Computed values

[r2SCAN+rVV10] bare Mo(110) slab, H2 adsorbed on a full inhibitor layer of iodoethane (bound by EtI → C2H5* + I*; 2.6 per nm²), cell footprint 1.54 nm²: shortest H–I distance between the molecule and the surface (H in the molecule, I in the surface) = 3.48 Å, net Bader charge of the adsorbed molecule = -0.01 e